Simulation summary

hexagonal Sc2SnN in No. 194 by r2SCAN+SOC => volume 17 Å³/atom